Sb$_{2}$Si$_{3}$O$_{9}$ (P6$_{3}$/m, hexagonal); r2SCAN+D4; lowest zone-centre optical mode frequency 81 cm⁻¹; maximum zone-center phonon frequency with LO-TO splitting 1127 cm⁻¹; out-of-plane ε$_{0}$ 6.05
Sr$_{4}$Sn$_{4}$O$_{11}$ (P1, triclinic), Li$_\text{i}$ defect; the study of a defect (r2SCAN, against HSE06's band edges, with one trapped carrier's self-interaction removed); ΔH$_{f}$ of the defect at E$_{F}$ = E$_{VBM}$ + E$_{g}$/2 in its most favorable growth limit 1.68 eV; ΔE$_{f}$ of the interstitial (E$_{F}$ at mid-gap, μ of the pure element) 0.23 eV
CuGa2Te4 (I-42m), (001) surface; r2SCAN meta-GGA; non-dissociative H$_{2}$O adsorption energy with the r2SCAN functional -0.37 eV
omega-phase Zr; r2SCAN meta-GGA; E$_{form}$ 0.00 eV/atom
MnAs$_{2}$O$_{6}$ (P$\bar{3}$1m, trigonal); r2SCAN+rVV10; modulus of rigidity (G) 78 GPa; Young's modulus (Y) 202 GPa
Zr$_{5}$TiN$_{6}$ (P6$_{3}$/mcm, hexagonal), (21$\bar{3}$0) surface; r2SCAN meta-GGA; γ$_{surf}$ 2.20 J m⁻²
B3 MgTe; the study of doping limits (r2SCAN+rVV10, against HSE06's band edges); n-type doping limit below the conduction band minimum -0.04 eV; p-type Fermi level limit above E$_{v}$ 0.31 eV
Mg$_{4}$Ag$_{2}$Ga$_{5}$ (P2/m, monoclinic), (011) surface; r2SCAN meta-GGA; γ$_{surf}$ 0.76 J m⁻²
Pb2IBrF2 (P4/nmm); optB86b-vdW; mass per unit volume 7.49 g/cc; ΔE vs. competing phases 0 meV/atom
Sc2Ge2O7 (Fd-3m), interstitial Na; the study of a defect (r2SCAN, against HSE06's band edges, with one trapped carrier's self-interaction removed); ΔH$_{f}$ of the defect at E$_{F}$ = E$_{VBM}$ + E$_{g}$/2 in its most favorable growth limit 3.56 eV; ΔE$_{f}$ of the interstitial (E$_{F}$ at mid-gap, μ of the pure element) 1.47 eV
TiNb$_{5}$C$_{6}$ (C2/m, monoclinic); DFT-LDA; V/N 10.7 Å³/atom
orthorhombic ZnGeN2 (Pna21); G0W0 with spin-orbit coupling; calculated band gap 3.45 eV [measured: band gap = 3.2 eV]
Ho$_{2}$V$_{2}$O$_{7}$ (Fd$\bar{3}$m, cubic); r2SCAN meta-GGA (remark: 4f moments left out); largest site-resolved magnetic moment 0.83 Bohr magnetons; saturation magnetization 0.19 T; energy of the lowest non-ferromagnetic order relative to the ferromagnetic state 10 meV per magnetic atom
Lu2Ni2Pb (Cmmm), (010) surface; the study of adsorption in the RPA (on RPBE's orbitals and structures); energy of on-top CO relative to the most favourable alternative site in the random-phase approximation 0.06 eV
A15 Nb$_{3}$Si (Pm$\bar{3}$n, cubic), dilute-limit Hf incorporation; r2SCAN meta-GGA; E$_{sol}$(Hf) -0.53 eV; Hf solution enthalpy at saturation -0.19 eV; change in crystal volume on incorporating a single hafnium impurity 8.4 Å^3
In2SnSe4 (Cc); HSE06 hybrid DFT; calculated band gap 1.86 eV
V2CP MAX phase (P63/mmc), (10-10) surface; RPBE; non-dissociative N$_{2}$ adsorption energy with the RPBE functional -0.09 eV
AsSe2 (C2/m); HSE06 hybrid DFT; calculated direct gap E$_{g}$^dir 1.15 eV; calculated band gap including spin-orbit coupling 1.06 eV
RuPS (P2$_{1}$/c, monoclinic); HSE06 with spin-orbit coupling where it matters, at 300 K; hole density-of-states effective mass (HSE06) 1.39 m0
Mg7SiN6 (Ibam); r2SCAN, without spin-orbit coupling, averaged at 300 K, over all directions; avg. m$_{h}$* 1.32 m0
chalcopyrite CdSnP2 (I-42d); r2SCAN meta-GGA; optical dielectric constant calculated with r2SCAN 10.74 [measured: electronic permittivity = 10 (chalcopyrite)]
TmPtCuSi$_{2}$ (P4/nmm, tetragonal); r2SCAN meta-GGA; V/N 16.2 Å³/atom
Ba2YGaTe5 (Cmc21); the study of doping limits (r2SCAN+rVV10, against HSE06's band edges); n-type doping limit below the conduction band minimum -0.458 eV; p-type Fermi level limit above E$_{v}$ 0.05 eV
Bi4Sb2Se3 (P-3m1); the study of doping limits (r2SCAN+rVV10, against HSE06's band edges); n-type doping limit below the conduction band minimum 0.32 eV; p-type Fermi level limit above E$_{v}$ 0.64 eV